Calculated properties

We ran ωB97X-D3(BJ) on the product complex of the vapor-phase ligand redistribution RhCl3 + Ga(CH3)3 → Rh(CH3)Cl2 + Ga(CH3)2Cl (spin singlet) and found that its Rh-Cl distance (bond that the reaction breaks) is 2.72 Å, its Rh-Cl Mayer bond order (bond that the reaction breaks) is 0.28, its Ga-C distance (bond that the reaction breaks) is 4.03 Å, its Ga-C Mayer bond order (bond that the reaction breaks) is 0.00, its Rh-C distance (bond that the reaction forms) is 2.00 Å and its Rh-C Mayer bond order (bond that the reaction forms) is 1.06.